First-principles data

Formula & Case & Method & Remark & Result \\
\hline
amorphous In-Ga-Zn oxide (In:Ga:Zn = 1:1:4) & O atom (bonded to 1 Ga and 3 Zn; 3.51 Å from the defect) at interstitial H (charge -1; as H on metal; nearest metals Zn at 1.8 Å, Ga at 1.8 Å, Zn at 2.2 Å, Zn at 2.5 Å and Zn at 2.7 Å) & r²SCAN & not checked against measurements; a learned potential made the glass; usually not the lowest form at this charge; without the cell's charged background, about 0.2 eV higher per unit of positive charge; with the core hole its sign may differ & initial-state O 1s core-level binding energy shift relative to the O average in the defect-free film 0.00 eV; O 1s binding energy shift in the initial-state approximation, relative to the same atom without the defect 0.00 eV \\
a-In-Zn-O (cation ratio In:Zn = 2:1) & O atom (bonded to 4 In; 2.82 Å from the defect) at an O vacancy holding one H (charge -1; as H on metal; the missing O was bonded to 3 In; nearest metals In at 1.7 Å, In at 1.9 Å, In at 2.2 Å, In at 3.3 Å and In at 3.7 Å) & r²SCAN & not checked against measurements; a learned potential made the glass; it may ionize in a larger cell; metals trap two of the electrons, and in HSE06 such forms are almost never as stable as charge +1; without the cell's charged background, about 0.2 eV higher per unit of positive charge; with the core hole its sign may differ & initial-state O 1s core-level binding energy shift relative to the O average in the defect-free film 0.20 eV; O 1s binding energy shift in the initial-state approximation, relative to the same atom without the defect -0.08 eV \\
amorphous In-Ga-Zn oxide (In:Ga:Zn = 2:3:1) & O atom (bonded to 2 In and 1 Ga; 2.69 Å from the defect) at interstitial H (charge -1; as a hydroxyl; nearest metals Ga at 2.4 Å, Ga at 2.5 Å, In at 2.6 Å, Ga at 2.7 Å and In at 2.9 Å) & r²SCAN & not checked against measurements; a learned potential made the glass; it may ionize in a larger cell; metals trap two of the electrons, and in HSE06 such forms are almost never as stable as charge +1; without the cell's charged background, about 0.2 eV higher per unit of positive charge; with the core hole its sign may differ & initial-state O 1s core-level binding energy shift relative to the O average in the defect-free film -0.13 eV; O 1s binding energy shift in the initial-state approximation, relative to the same atom without the defect -0.15 eV \\
a-Ga-Zn-O (cation ratio Ga:Zn = 1:5) & O atom (neighbours Zn at 2.01 Å (which has 4 O), Zn at 2.01 Å (4 O), Zn at 2.02 Å (4 O), Zn at 2.06 Å (4 O)), quenched structure 4, no defects & r²SCAN & not checked against measurements; a learned potential made the glass & initial-state O 1s core-level binding energy shift relative to the O average in the defect-free film 0.26 eV \\
amorphous In-Ga oxide (In:Ga = 1:1) & O atom (bonded to 1 In and 2 Ga; 2.82 Å from the defect) at an O vacancy (charge 0; the missing O was bonded to 1 In and 2 Ga; nearest metals Ga at 1.5 Å, In at 1.6 Å, Ga at 2.6 Å, Ga at 3.3 Å and In at 3.4 Å) & r²SCAN & not checked against measurements; a learned potential made the glass; with the core hole its sign may differ & initial-state O 1s core-level binding energy shift relative to the O average in the defect-free film 0.02 eV; O 1s binding energy shift in the initial-state approximation, relative to the same atom without the defect -0.12 eV \\
amorphous In-Ga-Zn-O (In:Ga:Zn = 2:1:3) & O atom (bonded to 1 In and 3 Zn; 2.47 Å from the defect) at an O vacancy holding one H (charge +1; as H on metal; the missing O was bonded to 1 Ga and 2 Zn; nearest metals Ga at 1.8 Å, Zn at 1.9 Å, Zn at 2.1 Å, Zn at 2.9 Å and Ga at 3.3 Å) & r²SCAN & not checked against measurements; a learned potential made the glass; without the cell's charged background, about 0.2 eV higher per unit of positive charge; with the core hole its sign may differ & initial-state O 1s core-level binding energy shift relative to the O average in the defect-free film 0.23 eV; O 1s binding energy shift in the initial-state approximation, relative to the same atom without the defect 0.30 eV \\
a-In-Zn-O (cation ratio In:Zn = 1:3) & O atom (bonded to 4 Zn; 2.73 Å from the defect) at an O vacancy with one H 3.0 Å away (charge -1; as H on metal; the missing O was bonded to 1 In and 3 Zn; the metals nearest to the vacant site are Zn at 1.4 Å, Zn at 1.5 Å, In at 2.1 Å, Zn at 2.5 Å and Zn at 3.2 Å) & r²SCAN & not checked against measurements; a learned potential made the glass; it may ionize in a larger cell; metals trap two of the electrons, and in HSE06 such forms are almost never as stable as charge +1; without the cell's charged background, about 0.2 eV higher per unit of positive charge; with the core hole its sign may differ & initial-state O 1s core-level binding energy shift relative to the O average in the defect-free film -0.12 eV; O 1s binding energy shift in the initial-state approximation, relative to the same atom without the defect 0.09 eV \\
InGaZnO4 (amorphous, quench rate = 270 K/ps) & interstitial H (charge -1; with two electrons trapped on metals) & r²SCAN & not checked against measurements; a learned potential made the glass; without the cell's charged background, about 0.2 eV higher per unit of positive charge; with the core hole its sign may differ; some sites may ionize in a larger cell; some sites aren't minima in HSE06; most sites include a lasting rearrangement of the glass; most sites are probably less stable than at charge +1 & initial-state O 1s core-electron binding energy shift (ΔCEBE) from the same atoms in the defect-free host, averaged over non-hydroxyl O within 4 Å of the defect, mean of 34 sites sampled -0.05 eV; initial-state O 1s BE shift (avg. over non-OH O within 4 Å of the defect vs. same atoms without it, min. of 34 sites) -0.31 eV; initial-state chemical shift of the O 1s binding energy (average for O up to 4 Å from the defect, OH groups excluded, relative to their own defect-free values, upper end of the range over 34 sites) 0.21 eV \\
In2O3 in the amorphous state & O atom (bonded to 4 In; 3.80 Å from the defect) at an O vacancy (charge 0; the missing O was bonded to 3 In; nearest metals In at 1.9 Å, In at 2.0 Å, In at 2.3 Å, In at 2.5 Å and In at 3.4 Å) & r²SCAN & not checked against measurements; a learned potential made the glass; it may ionize in a larger cell; includes a lasting rearrangement of the glass; with the core hole its sign may differ & initial-state O 1s core-level binding energy shift relative to the O average in the defect-free film 0.14 eV; O 1s binding energy shift in the initial-state approximation, relative to the same atom without the defect -0.08 eV \\
amorphous In-Ga-Zn-O (In:Ga:Zn = 3:2:1) & O atom (bonded to 2 In, 1 Ga and 1 Zn; 3.60 Å from the defect) at an O vacancy holding one H (charge -1; as H on metal; the missing O was bonded to 2 In and 2 Ga; nearest metals Ga at 1.6 Å, Ga at 1.7 Å, In at 2.5 Å, In at 2.9 Å and In at 3.5 Å) & r²SCAN & not checked against measurements; a learned potential made the glass; metals trap two of the electrons, and in HSE06 such forms are almost never as stable as charge +1; includes a lasting rearrangement of the glass; without the cell's charged background, about 0.2 eV higher per unit of positive charge; with the core hole its sign may differ & initial-state O 1s core-level binding energy shift relative to the O average in the defect-free film 0.67 eV; O 1s binding energy shift in the initial-state approximation, relative to the same atom without the defect 0.21 eV \\
a-In-Ga-O (cation ratio In:Ga = 2:1) & O atom (bonded to 3 In and 1 Ga; 2.79 Å from the defect) at interstitial H (charge -1; as H on metal; nearest metals In at 1.8 Å, Ga at 2.5 Å, Ga at 2.8 Å, Ga at 2.9 Å and Ga at 3.0 Å) & r²SCAN & not checked against measurements; a learned potential made the glass; usually not the lowest form at this charge; includes a lasting rearrangement of the glass; without the cell's charged background, about 0.2 eV higher per unit of positive charge; with the core hole its sign may differ & initial-state O 1s core-level binding energy shift relative to the O average in the defect-free film 0.44 eV; O 1s binding energy shift in the initial-state approximation, relative to the same atom without the defect 0.17 eV \\
a-Ga-Zn-O (cation ratio Ga:Zn = 2:1) & O atom (of a hydroxyl; neighbours Ga at 1.86 Å (which has 5 O), Ga at 1.93 Å (5 O); H at 0.994 Å; 0.99 Å from the defect) at interstitial H (charge -1; as a hydroxyl; nearest metals Ga at 2.4 Å, Ga at 2.4 Å, Ga at 2.7 Å, Zn at 2.8 Å and Ga at 3.1 Å) & r²SCAN & not checked against measurements; a learned potential made the glass; metals trap two of the electrons; includes a lasting rearrangement of the glass; without the cell's charged background, about 0.2 eV higher per unit of positive charge; with the core hole its sign may differ & initial-state O 1s core-level binding energy shift relative to the O average in the defect-free film 0.51 eV; O 1s binding energy shift in the initial-state approximation, relative to the same atom without the defect 0.98 eV \\
amorphous In-Ga-Zn-O (In:Ga:Zn = 5:1:3) & O atom (neighbours Ga at 1.81 Å (which has 3 O), Zn at 1.97 Å (4 O), In at 2.09 Å (6 O); 1.98 Å from the defect) at an O vacancy holding one H (charge -1; as H on metal; the missing O was bonded to 1 In, 1 Ga and 1 Zn; nearest metals Zn at 1.5 Å, In at 2.1 Å, Ga at 2.5 Å, Zn at 3.3 Å and Zn at 3.4 Å) & r²SCAN & not checked against measurements; a learned potential made the glass; it may ionize in a larger cell; metals trap two of the electrons, and in HSE06 such forms are almost never as stable as charge +1; without the cell's charged background, about 0.2 eV higher per unit of positive charge; with the core hole its sign may differ & initial-state O 1s core-level binding energy shift relative to the O average in the defect-free film -0.82 eV; O 1s binding energy shift in the initial-state approximation, relative to the same atom without the defect -0.85 eV \\
amorphous Ga2O3 & O atom (bonded to 3 Ga; 3.09 Å from the defect) at an O vacancy with one H 2.5 Å away (charge -1; as H on metal; the missing O was bonded to 3 Ga; the metals nearest to the vacant site are Ga at 1.1 Å, Ga at 1.6 Å, Ga at 2.5 Å, Ga at 3.1 Å and Ga at 3.4 Å) & r²SCAN & not checked against measurements; a learned potential made the glass; metals trap two of the electrons; without the cell's charged background, about 0.2 eV higher per unit of positive charge; with the core hole its sign may differ & initial-state O 1s core-level binding energy shift relative to the O average in the defect-free film 0.39 eV; O 1s binding energy shift in the initial-state approximation, relative to the same atom without the defect 0.26 eV \\
amorphous In-Ga-Zn-O (In:Ga:Zn = 2:1:1) & O atom (neighbours Ga at 1.85 Å (which has 4 O), Zn at 1.91 Å (4 O), In at 2.23 Å (5 O), In at 2.24 Å (6 O); 3.13 Å from the defect) at an O vacancy (charge +2; the missing O was bonded to 1 In and 2 Ga; nearest metals Ga at 1.7 Å, Ga at 2.2 Å, In at 2.3 Å, Zn at 3.1 Å and In at 3.3 Å) & r²SCAN & not checked against measurements; a learned potential made the glass; includes a lasting rearrangement of the glass; without the cell's charged background, about 0.2 eV higher per unit of positive charge; with the core hole its sign may differ & initial-state O 1s core-level binding energy shift relative to the O average in the defect-free film 0.64 eV; O 1s binding energy shift in the initial-state approximation, relative to the same atom without the defect 0.85 eV \\
a-Ga-Zn-O (cation ratio Ga:Zn = 1:1) & O atom (bonded to 1 Ga and 2 Zn; 2.74 Å from the defect) at an O vacancy (charge 0; the missing O was bonded to 1 Ga and 2 Zn; nearest metals Ga at 1.5 Å, Zn at 1.6 Å, Zn at 1.8 Å, Zn at 2.9 Å and Zn at 3.8 Å) & r²SCAN & not checked against measurements; a learned potential made the glass; with the core hole its sign may differ & initial-state O 1s core-level binding energy shift relative to the O average in the defect-free film -0.21 eV; O 1s binding energy shift in the initial-state approximation, relative to the same atom without the defect 0.19 eV \\
amorphous In-Ga-Zn oxide (In:Ga:Zn = 1:3:6) & O atom (bonded to 2 Ga and 1 Zn; 2.85 Å from the defect) at an O vacancy (charge +2; the missing O was bonded to 1 Ga and 2 Zn; nearest metals Zn at 2.3 Å, Zn at 2.4 Å, Zn at 2.9 Å, Ga at 3.0 Å and Ga at 3.1 Å) & r²SCAN & not checked against measurements; a learned potential made the glass; includes a lasting rearrangement of the glass; without the cell's charged background, about 0.2 eV higher per unit of positive charge; with the core hole its sign may differ & initial-state O 1s core-level binding energy shift relative to the O average in the defect-free film 0.12 eV; O 1s binding energy shift in the initial-state approximation, relative to the same atom without the defect 0.24 eV \\
amorphous In-Ga-Zn-O (In:Ga:Zn = 3:1:2) & O atom (bonded to 1 In and 2 Ga; 2.88 Å from the defect) at an O vacancy holding one H (charge -1; as H on metal; the missing O was bonded to 1 In, 1 Ga and 2 Zn; nearest metals Ga at 2.0 Å, Zn at 2.1 Å, Zn at 2.1 Å, In at 2.5 Å and Ga at 3.3 Å) & r²SCAN & not checked against measurements; a learned potential made the glass; it may ionize in a larger cell; metals trap two of the electrons, and in HSE06 such forms are almost never as stable as charge +1; without the cell's charged background, about 0.2 eV higher per unit of positive charge; with the core hole its sign may differ & initial-state O 1s core-level binding energy shift relative to the O average in the defect-free film 0.21 eV; O 1s binding energy shift in the initial-state approximation, relative to the same atom without the defect -0.06 eV \\
a-In-Ga-O (cation ratio In:Ga = 1:5) & O atom (bonded to 3 Ga; 3.77 Å from the defect) at an O vacancy holding two H (charge +2; as one H on metal and a hydroxyl; the missing O was bonded to 3 Ga; nearest metals Ga at 1.9 Å, Ga at 1.9 Å, Ga at 3.1 Å, Ga at 3.8 Å and Ga at 3.9 Å) & r²SCAN & not checked against measurements; a learned potential made the glass; without the cell's charged background, about 0.2 eV higher per unit of positive charge; with the core hole its sign may differ & initial-state O 1s core-level binding energy shift relative to the O average in the defect-free film -0.10 eV; O 1s binding energy shift in the initial-state approximation, relative to the same atom without the defect 0.27 eV \\
a-In-Zn-O (cation ratio In:Zn = 5:1) & O atom (neighbours Zn at 1.90 Å (which has 4 O), In at 2.14 Å (5 O), In at 2.17 Å (6 O), In at 2.48 Å (7 O); 3.91 Å from the defect) at an O vacancy holding one H (charge -1; as H on metal; the missing O was bonded to 3 In; nearest metals In at 1.9 Å, In at 2.0 Å, In at 3.4 Å, In at 3.5 Å and Zn at 3.5 Å) & r²SCAN & not checked against measurements; a learned potential made the glass; it may ionize in a larger cell; metals trap two of the electrons, and in HSE06 such forms are almost never as stable as charge +1; without the cell's charged background, about 0.2 eV higher per unit of positive charge; with the core hole its sign may differ & initial-state O 1s core-level binding energy shift relative to the O average in the defect-free film -0.71 eV; O 1s binding energy shift in the initial-state approximation, relative to the same atom without the defect -0.99 eV \\
a-In-Ga-O (cation ratio In:Ga = 1:2) & O atom (bonded to 1 In and 2 Ga; 3.06 Å from the defect) at an O vacancy holding two H (charge +2; as one H on metal and a hydroxyl; the missing O was bonded to 2 In and 1 Ga; nearest metals Ga at 1.9 Å, In at 2.7 Å, Ga at 3.0 Å, Ga at 3.2 Å and In at 3.4 Å) & r²SCAN & not checked against measurements; a learned potential made the glass; without the cell's charged background, about 0.2 eV higher per unit of positive charge; with the core hole its sign may differ & initial-state O 1s core-level binding energy shift relative to the O average in the defect-free film -0.43 eV; O 1s binding energy shift in the initial-state approximation, relative to the same atom without the defect -0.04 eV \\
amorphous In-Ga-Zn oxide (In:Ga:Zn = 1:1:2) & O atom (bonded to 3 In and 1 Zn; 3.14 Å from the defect) at interstitial H (charge -1; as H on metal; nearest metals Ga at 1.7 Å, Zn at 2.2 Å, In at 2.2 Å, Zn at 2.8 Å and In at 3.1 Å) & r²SCAN & not checked against measurements; a learned potential made the glass; usually not the lowest form at this charge; without the cell's charged background, about 0.2 eV higher per unit of positive charge; with the core hole its sign may differ & initial-state O 1s core-level binding energy shift relative to the O average in the defect-free film 0.34 eV; O 1s binding energy shift in the initial-state approximation, relative to the same atom without the defect 0.01 eV \\
a-In-Zn-O (cation ratio In:Zn = 1:5) & O atom (bonded to 4 Zn; 2.58 Å from the defect) at an O vacancy holding two H (charge +2; as one H on metal and a hydroxyl; the missing O was bonded to 4 Zn; nearest metals Zn at 1.9 Å, Zn at 2.0 Å, Zn at 2.2 Å, Zn at 2.4 Å and Zn at 2.7 Å) & r²SCAN & not checked against measurements; a learned potential made the glass; without the cell's charged background, about 0.2 eV higher per unit of positive charge; with the core hole its sign may differ & initial-state O 1s core-level binding energy shift relative to the O average in the defect-free film 0.19 eV; O 1s binding energy shift in the initial-state approximation, relative to the same atom without the defect 0.12 eV \\
amorphous In-Ga-Zn-O (In:Ga:Zn = 3:1:1) & O atom (bonded to 1 In and 2 Ga; 3.98 Å from the defect) at interstitial H (charge -1; as H on metal; nearest metals In at 1.7 Å, Ga at 2.4 Å, Ga at 2.9 Å, In at 2.9 Å and In at 3.2 Å) & r²SCAN & not checked against measurements; a learned potential made the glass; usually not the lowest form at this charge; without the cell's charged background, about 0.2 eV higher per unit of positive charge; with the core hole its sign may differ & initial-state O 1s core-level binding energy shift relative to the O average in the defect-free film 0.04 eV; O 1s binding energy shift in the initial-state approximation, relative to the same atom without the defect 0.19 eV \\